formula  space group  functional  result
ordered WTe0.5S1.5  P63/mmc  the study of doping limits (r2SCAN+rVV10, against HSE06's band edges)  n-type Fermi-level limit below E_C -0.93 eV
Zn5Te4S  Imm2  the study of doping limits (r2SCAN+rVV10, against HSE06's band edges)  n-type Fermi-level limit below E_C 0.34 eV; p-type pinning level E_pin − E_VBM -0.70 eV
Sb3AsS4Br4  P1  the study of doping limits (r2SCAN+rVV10, against HSE06's band edges)  n-type Fermi-level limit below E_C 0.90 eV
KNaSn2O3  P213  the study of doping limits (r2SCAN+rVV10, against HSE06's band edges)  n-type Fermi-level limit below E_C 1.06 eV